Within LDA, Ag3CaSi2 in Cmmm (cell parameters taken from CaAg3Ga2) is found to have a density of states N(E) averaged over approximately E_F ± 0.2 eV of 0.320 states/eV per atom.

Within LDA+SOC, Ti3TaC4 in Cmmm is found to have a density of states N(E) averaged over approximately E_F ± 0.2 eV of 0.251 states/eV per atom.

Within v2-sregTM, TiZrSi in I4/mmm (+2.4% (001) biaxial strain) is found to have a density of states N(E) averaged over approximately E_F ± 0.2 eV of 1.090 states/eV per atom.

MgIr2Sn2 in P-3m1 (+1.5% biaxial strain in the (11-20) plane) was studied in GGA-PBEsol, where its density of states N(E) averaged over approximately E_F ± 0.2 eV equals 0.400 states/eV per atom, its E_strained − E_unstrained equals 5.921 meV per atom and its average in-plane stress (σ_xx + σ_yy)/2 (tensile > 0) equals 3.340 GPa.

Within HSE, Al5W3 in Pmmm (cell parameters taken from Nb3Al5) is found to have a density of states N(E) averaged over approximately E_F ± 0.2 eV of 0.534 states/eV per atom.

RhFeZr2 in P4/mmm was studied in GAM, where its density of states N(E) averaged over approximately E_F ± 0.2 eV equals 0.924 states/eV per atom, its average Fermi velocity equals 3.055 10⁵ m/s, its spin polarization near E_F equals 2.39 % and its largest single-site spin moment (m_max) equals 2.191 Bohr magnetons.

Within vdW-DF-cx, Sn2AuCu2Ag in I4mm ([110], [001] shear strain component = +5.4%) is found to have a density of states N(E) averaged over approximately E_F ± 0.2 eV of 0.310 states/eV per atom, an E_strained − E_unstrained of 2.042 meV per atom and a τ of 0.613 GPa.

AlRuSc2 in Fm-3m was studied in HSE03+SOC, where its density of states N(E) averaged over approximately E_F ± 0.2 eV equals 0.490 states/eV per atom and its average Fermi velocity equals 4.934 10⁵ m/s.

La5Te in P4/mmm (on the lattice of Y5Te) was studied in r²SCAN, where its density of states N(E) averaged over approximately E_F ± 0.2 eV equals 1.163 states/eV per atom, its unscreened plasma energy averaged over polarisation directions equals 3.731 eV, its free-carrier plasma energy in the ab plane equals 3.950 eV, its Drude plasma energy ħω_p along the c axis equals 3.249 eV, its direction-averaged ρλ equals 14.19 10⁻¹⁶ Ω m² and its in-plane ρ_0 × λ (⊥ c) equals 12.46 10⁻¹⁶ Ω m².

Within optPBE-vdW, AlGa2P2As in P-3m1 (at a pressure of 1.5 GPa) is found to have a density of states N(E) averaged over approximately E_F ± 0.2 eV of 0.444 states/eV per atom.

ZrSe in P63/mmc was studied in optB88-vdW, where its density of states N(E) averaged over approximately E_F ± 0.2 eV equals 0.406 states/eV per atom.

Within HSEsol, AuAgRhSc in Pmmm is found to have a density of states N(E) averaged over approximately E_F ± 0.2 eV of 0.112 states/eV per atom.

ordered Pd2Ge0.5Si0.5 in P4mm (cell parameters taken from Ni4GeSi) was studied in HSE, where its density of states N(E) averaged over approximately E_F ± 0.2 eV equals 0.086 states/eV per atom.

Within WC, CuHf2As3 in P-4m2 (on the lattice of CuHf2Sb3) is found to have a density of states N(E) averaged over approximately E_F ± 0.2 eV of 0.445 states/eV per atom.

Cu2Sn in P-3m1 was studied in r²SCAN, where its density of states N(E) averaged over approximately E_F ± 0.2 eV equals 0.289 states/eV per atom.

CrTa3 in P4/mmm (biaxially strained by +2% in the (100) plane, cell otherwise fixed) was studied in r2SCAN+SOC, where its density of states N(E) averaged over approximately E_F ± 0.2 eV equals 1.243 states/eV per atom, its average Fermi velocity equals 3.931 10⁵ m/s, its E_strained − E_unstrained equals 17.39 meV per atom and its average in-plane stress (σ_xx + σ_yy)/2 (tensile > 0) equals 8.244 GPa.

Within GGA-PBEsol, Zn2RhY3 in P4/mmm is found to have a density of states N(E) averaged over approximately E_F ± 0.2 eV of 0.715 states/eV per atom, an unscreened plasma energy averaged over polarisation directions of 4.171 eV, a free-carrier plasma energy in the ab plane of 4.607 eV, a Drude plasma energy ħω_p along the c axis of 3.121 eV, a direction-averaged ρλ of 13.10 10⁻¹⁶ Ω m² and an in-plane ρ_0 × λ (⊥ c) of 10.88 10⁻¹⁶ Ω m².

InZnTiHf in P4mm (+1.2% (001) biaxial strain) was studied in rev-vdW-DF2, where its density of states N(E) averaged over approximately E_F ± 0.2 eV equals 1.042 states/eV per atom, its average Fermi velocity equals 2.357 10⁵ m/s, its E_strained − E_unstrained equals 2.931 meV per atom and its average in-plane stress (σ_xx + σ_yy)/2 (tensile > 0) equals 1.272 GPa.

InRh3CaGe in P-6m2 was studied in AM05 (remark: doubtful), where its density of states N(E) averaged over approximately E_F ± 0.2 eV equals 0.721 states/eV per atom.

Within r²SCAN, Al2Cu4TiHf in P-6m2 is found to have a density of states N(E) averaged over approximately E_F ± 0.2 eV of 0.347 states/eV per atom.

CaNiSn in P4/nmm was studied in GGA-PBEsol, where its density of states N(E) averaged over approximately E_F ± 0.2 eV equals 0.724 states/eV per atom.

Within LDA, Pt2PdFe in P4/mmm (under uniaxial strain of -1.5% in the [110] direction) is found to have a density of states N(E) averaged over approximately E_F ± 0.2 eV of 1.212 states/eV per atom and a largest single-site spin moment (m_max) of 3.073 Bohr magnetons.

Within vdW-DF-C09, Ba2MgCd3Ge4 in C222 (+1% biaxial strain in the (001) plane, other dimensions held) is found to have a density of states N(E) averaged over approximately E_F ± 0.2 eV of 0.347 states/eV per atom.

Within HISS, SrCaCuGa in Amm2 (on the lattice of SrCaPdGa) is found to have a density of states N(E) averaged over approximately E_F ± 0.2 eV of 0.621 states/eV per atom and an average Fermi velocity of 5.033 10⁵ m/s.

Ta4W3Nb2 in P-3m1 was studied in AM05, where its density of states N(E) averaged over approximately E_F ± 0.2 eV equals 0.945 states/eV per atom.

Al3Ni2Pt in P4/mmm was studied in r2SCAN+SOC, where its density of states N(E) averaged over approximately E_F ± 0.2 eV equals 0.371 states/eV per atom.

AsGa2Al2N5 in R3m was studied in TM, where its density of states N(E) averaged over approximately E_F ± 0.2 eV equals 0.475 states/eV per atom.

CuTiHf in I4mm was studied in WC, where its density of states N(E) averaged over approximately E_F ± 0.2 eV equals 0.612 states/eV per atom and its average Fermi velocity equals 3.393 10⁵ m/s.

Within GGA-PBEsol, AgPdLu2 in P4/mmm (remark: doubtful) is found to have a density of states N(E) averaged over approximately E_F ± 0.2 eV of 0.560 states/eV per atom and an average Fermi velocity of 6.642 10⁵ m/s.

Ru2CaC2 in Fddd was studied in r2SCAN+SOC, where its density of states N(E) averaged over approximately E_F ± 0.2 eV equals 0.182 states/eV per atom.

PtIrLa in Imma was studied in LDA, where its density of states N(E) averaged over approximately E_F ± 0.2 eV equals 0.640 states/eV per atom.

GaIn2Ag in Cm (cell parameters taken from AgIn2Sn) was studied in HISS, where its density of states N(E) averaged over approximately E_F ± 0.2 eV equals 0.382 states/eV per atom and its average Fermi velocity equals 10.16 10⁵ m/s.